* Ca2PbI6 (P-31m, No. 162), 2D sheet, 2 layers: r2SCAN+D3(BJ) cleavage energy 0.17 J/m^2
* WNi2 (Immm), (110) surface, 10.6 Å film: HISS vacuum work function 5.18 eV
* VOCl (Pmmn, No. 59), 2D sheet, 1 layer: r2SCAN+D3(BJ) max. atomic spin moment m_s 1.876 μB
* La2CoGe2 (C2/m, No. 12), point defect V_La⁰ (8-fold site), 30-atom cell, from the pure elements: GGA-PBEsol defect formation enthalpy ΔH_f 3.09 eV
* Ta2VW3 (P4/mmm), neutral O interstitial, 24-atom cell: r²SCAN mean density of states in a window of roughly ±0.4 eV centred on E_F 0.580 states/eV per atom
* Cu8TeSe3S4 (P1, No. 1): GGA-PBEsol mean density of states in a window of roughly ±0.4 eV centred on E_F 0.229 states/eV per atom, ΔE_mix vs. Cmc21 Cu2TeS and Cmc21 Cu2SeS 0.730 meV atom⁻¹
* RuRh2Pt6 (010) (C2/m, No. 12), 7.7 Å film: r2SCAN+SOC vacuum work function 5.46 eV
* PdNiSn (10-10) (P-62m, No. 189), 12.2 Å film: r²SCAN γ_surf 1.46 J/m^2
* W3S4Te2 (Cm), As substituting for Te (site 1 of 2), 1 in 6: r2SCAN+D3(BJ) substitution energy 0.45 eV
* V6IrAl (Pm-3, No. 200), point defect v_Ir⁰, 32-atom cell: HSE mean density of states in a window of roughly ±0.4 eV centred on E_F 0.749 states/eV per atom
* Ca2Cu4Si3P (P4mm), neutral Si-on-P antisite, 40-atom cell: r²SCAN mean density of states in a window of roughly ±0.4 eV centred on E_F 0.264 states/eV per atom
* CaIn2Ge2 (11-20) (P-3m1, No. 164), 4.4 Å film: r²SCAN γ_surf 0.71 J/m^2
* NaLa2TlSeS3 (Pm, No. 6): HSE electron effective mass 0.79 m₀
* Rb2NaMnF6 (I4/mmm), Ni substituting for Mn, 1 in 4: N12 theoretical gap between the highest occupied and lowest unoccupied levels 0.000 eV
* BeZnS2 (010) (Pmn21, No. 31), 14.5 Å film: rev-vdW-DF2+U (remark: doubtful: it includes the strain energy of another functional's geometry) γ_surf 0.74 J/m^2
* Ca6AuAg (I4/mmm, No. 139), point defect Ar_i⁰, 32-atom cell: DFT-LDA mean density of states in a window of roughly ±0.4 eV centred on E_F 0.910 states/eV per atom
* La3Ir (100) (Pnma, No. 62), 7.3 Å film: HSEsol+SOC mean density of states in a window of roughly ±0.2 eV centred on E_F 0.872 states/eV per atom
* ZnMoO4 (P2/c), Ti substituting for Zn, 1 in 4: GGA-PBEsol substitution energy -3.15 eV
* K4InBr4Cl (I4/m, No. 87): PET-OMAD-S (machine-learned potential) average volume per atom 34.1 Å^3/atom
* Ir4Pt5 (100) (I4/mmm, No. 139), 12.4 Å film: r²SCAN γ_surf 2.29 J/m^2
* InSb3S6 (Cmc21, No. 36), 2D sheet, 1 layer: DFT-LDA IP 5.75 eV
* ZrO2 (P42/nmc), Rh substituting for Zr, 1 in 16: vdW-DF-C09 total magnetization of the cell 1 μB, max. atomic spin moment m_s 0.622 μB
* Ca2NH (R-3m): HSE lattice parameter a 3.560 angstrom, length of lattice vector c 17.54 angstrom, ρ_calc 2.463 g/cm3, mean NN distance 2.463 angstrom, minimum nearest-neighbour distance 2.398 angstrom
* VPt4Ni3 (I4/mmm), neutral H interstitial, 32-atom cell: r²SCAN (remark: doubtful) maximum host-atom displacement 0.058 angstrom
* CaYCu2Ge2 (P-3m1), (11-20) surface, 8.4 Å film: HSE mean density of states in a window of roughly ±0.2 eV centred on E_F 0.370 states/eV per atom
* SrSn4 (110) (Cmcm, No. 63), 9.1 Å film: r2SCAN+SOC (remark: doubtful: it includes the strain energy of another functional's geometry) γ_surf 0.46 J/m^2
* AcOBr (P4/nmm, No. 129), point defect Ac_i⁰, 24-atom cell: GGA-PBEsol maximum host-atom displacement 0.656 angstrom
* TaAu4 (I4/mmm, No. 139): r²SCAN lattice parameter a 2.928 angstrom, length of lattice vector c 20.39 angstrom
* TaWS3Se (P1, No. 1): BEEF-vdW mean density of states in a window of roughly ±0.4 eV centred on E_F 0.455 states/eV per atom
* In2SeS (Pmn21), sheet, 2 layers: rVV10 conduction band minimum below the vacuum level 5.06 eV
* CdAs2 (I4122, No. 98), point defect Pd_As, 1 in 16: HSE theoretical widest band gap in the vicinity of the Fermi level 0.637 eV, theoretical gap between the highest occupied and lowest unoccupied levels 0.000 eV [observed: undoped CdAs2 (I4122): band gap 1.0 eV (298 K)]
* Zn2Si2P3As (C2, No. 5), point defect Ge_As, 1 in 4: WC (remark: doubtful: it includes the strain energy of another functional's geometry) substitution energy 1.31 eV